formula & case & method & remark & N-N bond length within the adsorbate [Å] & N-O bond length within the adsorbate [Å] \\
\hline
N$_{2}$O adsorbed on Ir(111) with an O precoverage of 9.7 nm⁻² & surface cell area 1.03 nm² & rev-vdW-DF2 & the search may have missed a lower arrangement of the layer & 1.14 & 1.19 \\